Calculated properties

We ran HISS on TlHgGaF6 in #149 and found that its elastic stiffness constant C13 is 19.06 GPa, its elastic stiffness constant C33 is 27.33 GPa, its elastic stiffness constant C44 is 9.44 GPa and its VRH Poisson's ratio is 0.364.
We ran DFT-r2SCAN on I on the S site (I(S)) (site 2 of 3) in a sheet of MoVS3Se (16.7% I) and found that its vertical distance between the top and bottom atoms is 3.491 Å, its avg. dopant–NN distance (3 neighbors) is 2.751 Å and its relative variation of the area per atom is 3.021 %.